Computed values

At the r²SCAN level, Sc3Pd2Al3Si (P31m) shows a density of electronic states g(E) within roughly 0.4 eV on either side of the Fermi level of 0.444 states/eV per atom.